* Ti₄Mo₃ (010) (space group Cm, monoclinic), 6.3 Å thick film: EAM (force field) surface formation energy 1.91 J m⁻²
* chalcopyrite magnesium silicon diphosphide (space group I4̄2d, tetragonal), Sb_Mg, 1 out of 16: r²SCAN50 (remark: doubtful: the k-mesh, or the interpolation on it, may be too coarse) calculated largest spacing between adjacent energy levels near the Fermi level 2.016 eV, calculated HOMO-LUMO energy gap ΔEHL 2.016 eV [measured: undoped MgSiP2 (chalcopyrite, I-42d): band gap 2.03 eV]
* Li₂ZnSi (0001) (space group P6₃/mmc, hexagonal), 12.2 Å thick film: PBEsol mean density of states in a window of roughly ±0.2 eV centred on EF 0.089 states/eV per atom
* MgHg3Zn2S6 (space group Cm), As substituting for S (next to 2 Hg and 2 Zn), 1 in 18: r²SCAN total spin magnetic moment of the cell 0.999 μB, maximum local spin moment 0.205 μB